{"formula": "ScSeF", "sg": "P6_3mc", "xc": "PET-MAD-S 1.6 (machine-learned potential)", "remark": "without LO-TO splitting", "highest-frequency Γ mode without LO–TO splitting [cm-1]": 372}
{"formula": "C10H24Cu2N4O8", "sg": "P-1", "case": "at 4 GPa", "xc": "MVS", "remark": "not the ground state", "calculated Eg [eV]": 0.30}
{"formula": "Nb2CoIr", "sg": "Pmn2_1", "case": "-4.5% biaxial strain in the (010) plane", "xc": "DFT (r2SCAN)", "mean density of states in a window of roughly ±0.2 eV centred on EF [states/eV per atom]": 0.631, "E_strain [meV per atom]": 5.948, "mean in-plane stress (negative in compression) [GPa]": -3.437}
{"formula": "K2MgGeS4", "sg": "I-42m", "xc": "DFT (PBEsol)", "electron band mass [m_e]": 0.66}
{"formula": "In4NP2Sb", "sg": "Pm", "xc": "PET-MAD-S 1.6 (machine-learned potential)", "remark": "without LO-TO splitting", "highest-frequency Γ mode without LO–TO splitting [cm-1]": 454}
{"formula": "GaVO4", "sg": "Cmcm", "case": "+0.75% uniaxial strain along [100]", "xc": "PET-OMat-S+D3(BJ) (machine-learned potential)", "E_strain [meV per atom]": 0.384, "applied uniaxial stress (σ > 0 for tension) [GPa]": 1.394}
{"formula": "Sc2Pd9Ga", "sg": "P4/mmm", "xc": "DFT (PBEsol)", "c33 [GPa]": 221.1, "c44 [GPa]": 94.05, "Poisson's ratio νH in the Hill approximation": 0.339, "vL (polycrystal) [km s⁻¹]": 5.008, "transverse wave speed cT in a polycrystalline solid [km s⁻¹]": 2.471, "elastic Debye temperature θD [K]": 334.9}
{"formula": "gallium monosulfide (GaS)", "sg": "R-3m", "case": "at 2 GPa", "xc": "r2SCAN+D3(BJ)", "direction-averaged hole mass mh (harmonic mean) [m_e]": 0.401}
{"formula": "Ta4B3P", "sg": "R-3m", "xc": "PET-MAD-S 1.6 (machine-learned potential)", "c44 [GPa]": 174.2, "Poisson's ratio νH in the Hill approximation": 0.231, "vL (polycrystal) [km s⁻¹]": 5.741, "transverse wave speed cT in a polycrystalline solid [km s⁻¹]": 3.394, "elastic Debye temperature θD [K]": 474.8}
{"formula": "AgCu8", "sg": "P-31m", "xc": "EAM (force field)", "volume [Å³/atom]": 12.6}
{"formula": "CdAl2HfO6", "sg": "P-6m2", "xc": "DFT (r2SCAN)", "power reflection coefficient at 589 nm [%]": 6.759, "n(589 nm)": 1.694, "extinction coefficient at 589 nm": 0.097, "n(193 nm)": 2.111, "extinction coefficient at 193 nm": 0.595}
{"formula": "Be3Zn2CdSe3Te3", "sg": "Cm", "xc": "PET-MAD-S 1.6 (machine-learned potential)", "formation energy [eV atom⁻¹]": -0.57}
{"formula": "hexagonal zinc telluride", "sg": "P6_3mc", "case": "+3% biaxial strain in the (11-20) plane", "xc": "DFT (PBEsol)", "direction-averaged hole mass mh (harmonic mean) [m_e]": 0.197, "E_strain [meV per atom]": 13.76, "mean in-plane stress (negative in compression) [GPa]": 2.773, "measured": "unstrained ZnTe (F-43m): hole mass = 0.6 m_e (300 K)"}
{"formula": "HfZrTiO6", "sg": "P3m1", "xc": "DFT (r2SCAN)", "formation energy [eV atom⁻¹]": -3.55}
{"formula": "PtCu6Ge", "sg": "P-6m2", "xc": "SevenNet-l3i5 (machine-learned potential)", "formation energy [eV atom⁻¹]": -0.06}
{"formula": "Rb2MnI4", "sg": "I4/mmm", "xc": "rSCAN", "remark": "not the ground state", "magnetization M [μB/atom]": 0.71}